LAK with a full core hole on r²SCAN geometries gives an O atom (of a hydroxyl; neighbours Zn at 2.20 Å (which has 4 O), In at 2.21 Å (5 O), In at 2.26 Å (5 O); H at 0.975 Å; 0.97 Å from the defect) at interstitial H (charge +1; as a hydroxyl; nearest metals Zn at 2.6 Å, In at 2.6 Å, In at 2.7 Å, Zn at 2.9 Å and Zn at 3.1 Å) in amorphous InGaZnO4 of low density (5.24 g/cm³) (1 eV broadening, energy scale calibrated to ZnO's measured peak) (remark: not checked against measurements; a learned potential made the glass) an oxygen K-shell absorption cross-section σ at the spectrum's only peak of 1.40 Mb.